Simulation summary

According to HSE06, a strontium substitutional on lanthanum (Sr_La) in A-type lanthanum oxide (μ_tot(q = +1) = 2 μB, μ_tot(q = 0) = 1 μB) (remark: the same atoms are lower as another defect; the host also self-traps holes; such energies were too low in their lab check) has a vertical photoionization energy (hole release from charge +1) of 1.49 eV.
At the B2GP-PLYP-D3(BJ)//ωB97X-D3(BJ) level, the gas-phase dissociative ionization e⁻ + Sn(OH)(iPr-amd) → Sn(iPr-amd)⁺ + OH + 2 e⁻ (iPr-amd: N,N'-diisopropylacetamidinato) (remark: not checked against measurements) shows a thermochemical threshold energy at 0 K of 9.36 eV.
According to r2SCAN, titanium aluminide (P4/mmm, tetragonal) (L1_0 structure, equibiaxial tension in the (110) plane, stress-free along the normal) (remark: past the first instability in r2SCAN) has a mean in-plane true stress (at 6% biaxial strain) of 11.9 GPa, a mean in-plane true stress (at 8% biaxial strain) of 14.9 GPa, a mean in-plane true stress (at 10% biaxial strain) of 17.3 GPa, a mean in-plane true stress (at 12% biaxial strain) of 19.2 GPa, a mean in-plane true stress (at 14% biaxial strain) of 20.7 GPa and a mean in-plane true stress (at 16% biaxial strain) of 21.7 GPa.
At the r²SCAN on r²SCAN+rVV10 geometries level, the reaction Si-O + NH3 → Si-NH2 + H-O of one molecule with one Si-O bond in a-ZrSiO4 (attack on the Si of one SiO4 unit, at a 1.68 Å bond selected for a low-lying product, leaving O shared by 1 Si and 2 Zr at 101° and 129° to that bond) (remark: barely checked against measurements; a learned potential made the glass; other bonds change too; probably about 0.2 eV too low, to judge by coupled cluster on molecules; the search is unsure in glasses with a metal; includes the molecule's move from another atom, where it may react more easily) shows an activation barrier (from the molecule's lowest state beside the bond) of 2.64 eV.
According to r²SCAN with semicore states, an In atom (bonded to 6 O at 2.12 to 2.28 Å) in amorphous ternary oxide containing indium and gallium in a mole ratio of 3 to 1 (defect-free, melt-quenched sample 5) (remark: such values missed their lab check, which had only other elements; a learned potential made the glass) has a quadrupole coupling C_Q of ¹¹⁵In of 128 MHz.
At the r²SCAN+rVV10 level, tetragonal (P42/nmc) HfO2 co-doped with 6.25 at.% Mg and 6.25 at.% W (cation basis) (zero stress, one Hf28Mg2W2O64 special quasirandom structure (SQS)) (remark: the tetragonal cell is distorted, and is tetragonal only on average) shows a density of 10.053 g/cm³ and an effective polar phonon frequency of 207 cm-1.
At the G0W0@ωB97X-D3(BJ)//ωB97X-D3(BJ) level, gaseous GaH3(NMe3) (name: trihydrido(trimethylamine)gallium) shows a binding energy of occupied level 1 (counted from the highest, with levels of like energy grouped) of 10.0 eV.
According to HSE06, a chlorine–phosphorus defect pair (Cl_C–P_Si) in 4H-silicon carbide (4H polytype, charge -1, spin 1/2, on the hexagonal site of C and the quasi-cubic site of Si, about C1 symmetry, nucleus: C with 4 Si at 1.83 to 1.89 Å, 1.83 Å from the atom with the most spin) has an isotropic ¹³C hyperfine coupling a of 27.2 MHz, an axial ¹³C hyperfine coupling b (A∥ = a + 2b) of 2.52 MHz, a net spin on the atom (in its Voronoi cell) of 0.033 electrons, a net s spin on the atom (in its PAW sphere) of 0.004 electrons and a net p spin on the atom (in its PAW sphere) of 0.008 electrons.
According to HSE06-D3//r²SCAN+rVV10, H2Se adsorbed on the clean m-HfO2(-111) surface (coverage 0.76 per nm², reacted: split into SeH (on Hf) and H (on O), 1 Se-H bond opened) (remark: not checked against measurements; other products may be lower) has a reactive adsorption energy from the gas (negative if exothermic) of -2.13 eV.
According to HSE06, a carbon–vacancy defect pair (C_As–v_Ga) in zinc-blende gallium arsenide (F-43m, cubic) (total magnetic moment 0 μB for q = 0 and 1 μB for q = -1, metastable configuration at q = -1) (remark: the same atoms are lower as another defect; the pair isn't bound at some charges) has a mass-weighted displacement ΔQ between the charge states (0/-1) of 5.57 amu^½ Å and a largest displacement of an atom between the charge states (0/-1) of 0.61 Å.
According to LDA on r²SCAN+rVV10 geometries, a shorted capacitor of wurtzite Al0.67Sc0.33N (0001) on Mo(110) and under Al(111) (8 cation planes thick, ordered alloy with zigzag chains of the rarer cation, bcc Mo and fcc Al strained to fit the film, abrupt single-domain model, polarized toward the top interface) (remark: not checked against measurements) has an out-of-plane electric field in the film (negative if it opposes the polarization) of 0.1 MV/cm.
According to RPBE//r²SCAN+rVV10, the reaction O-H* + AlMe3 → O-AlMe2* + CH4 (first ligand exchange) on GaN(0001), 3/4 OH- and 1/4 H2O-terminated at the surface Ga atoms (surface cell area 1.05 nm²) (remark: not checked against measurements; other bonds change too; the polar slab has an unscreened field) has an adsorption energy before reaction (negative if bound) of -0.17 eV.